Calculated properties

Br₁₃Cs₂P₃Zn₁₀ (No. 8) / r2SCAN+rVV10 / magnetization M 0.00 Bohr magnetons per atom